DFT results

## HfTiPt2S8 (space group P2/m)
HSE06+D3(BJ) results
calculated lowest direct band-gap energy E_dir: 1.317 eV

## Fe6CoNi (space group #187)
GGA-PBEsol results
formation energy from the elements: 0.03 eV/atom

## La2PdNiSn2 (space group P-6m2)
PET-OMat-S (machine-learned potential) results
remark: doubtful: it relaxed to a cell whose proportions differ from the given one's by over 8%
lowest optical phonon frequency at Γ (imaginary shown as negative): -43.54 1/cm

## LiH3O2 (space group #12)
LDA results
calculated energy gap: 4.82 eV

## Co2PdSe4 (space group P1), P1 order
GGA-PBEsol results
volume per atom: 16.7 Å3/atom

## Sr2ZrPdO6 (space group #225)
CAM-B3LYP results
calculated energy gap: 6.32 eV

## Pd7Cd (space group #225), +2.4% biaxial strain parallel to (110)
PET-OMat-S (machine-learned potential) results
volume per atom: 16.3 Å3/atom

## Ba2ZnMoO6 (space group #225)
CHGNet 0.3.0+D3(BJ) (machine-learned potential) results
volume per atom: 13.7 Å3/atom

## YIn2AlSb4 (space group I4/mmm)
GGA-PBEsol results
formation energy from the elements: -0.19 eV/atom

## SrAsH (space group #160)
WC results
median optical excitation energy: 3.712 eV

## Ba3SrNb2O9 (space group #164), uniaxial [11-20] strain of +2.4%
GGA-PBEsol results
remark: doubtful
directional harmonic mean hole mass ⟨1/mh*⟩⁻¹: 1.802 mₑ

## Mg4La2PtCd (space group Amm2)
HSE06 results
lowest optical phonon frequency at Γ (imaginary shown as negative): 59.39 1/cm

## MgLi2SnS4 (space group #121)
r²SCAN results
bulk modulus K: 42 GPa

## Pd4NiAgIn6 (space group #139)
HSEsol results
calculated energy gap: 0.00 eV

## Y4Pd2ZnGa (space group R-3m)
r2SCAN+rVV10 results
volume per atom: 21.8 Å3/atom

## Lu4SnSiS2 (space group I-4m2)
HSE06 results
formation energy from the elements: -1.38 eV/atom

## NbMnAl (space group #194), AFM, alternating (11-20) planes
HSE06 results
DOS near EF (about ±0.4 eV): 0.500 states/eV per atom
maximum spin magnetic moment on a single atom: 3.957 μB
ΔE vs. FM start: 213.8 meV per Mn atom

## Ga7NP6 (space group R3m)
LDA results
remark: doubtful: it includes the strain energy of another functional's geometry
formation energy from the elements: -0.36 eV/atom

## Fe2Co2Cu5Au3 (space group Cm), -0.5% biaxial strain in the (001) plane
GGA-PBEsol results
volume per atom: 12.7 Å3/atom

## ordered YSc0.5Ga0.5N2 (space group #5)
MACE-MPA-0 (machine-learned potential) results
volume per atom: 13.0 Å3/atom

## ordered GaSbP1.25As0.75 (space group #25), constrained to the Ga4Al4P5As3 lattice
GAM results
DOS near EF (about ±0.4 eV): 0.395 states/eV per atom

## SnHf2SSe5 (space group Cm)
optB88-vdW results
remark: doubtful
electron band mass: 0.64 mₑ

## ordered W0.5Mo0.5Se0.75Te1.25 (space group #8), at 2 gigapascals
r2SCAN+rVV10 results
volume per atom: 22.8 Å3/atom

## Pb3ZnHg2Te6 (space group #65)
r²SCAN results
formation energy from the elements: -0.26 eV/atom

## LaCoH5 (space group Immm)
MS2 results
DOS near EF (about ±0.2 eV): 0.112 states/eV per atom

## AgInSn (space group #12)
r²SCAN results
shortest bond length from Ag to its first coordination sphere: 2.806 Å
longest Ag bond length in the first coordination shell: 2.928 Å

## GaAl2P3 (space group P3m1), -0.8% uniaxial strain along [0001]
r²SCAN results
calculated lowest direct band-gap energy E_dir: 2.470 eV

## YNi2Mg3 (space group #191)
LDA results
DOS near EF (about ±0.2 eV): 0.608 states/eV per atom

## La2Zn2Cu (space group #12)
LDA results
formation energy from the elements: -0.26 eV/atom

## V6CuTeSe (space group #174)
GGA-PBEsol results
calculated energy gap: 0.00 eV

## LaKF4 (space group #123)
HSE06 results
calculated energy gap: 8.90 eV

## chalcopyrite silver aluminum sulfide, [110], [001] shear strain component = +4.5%
r²SCAN results
electron band mass: 0.24 mₑ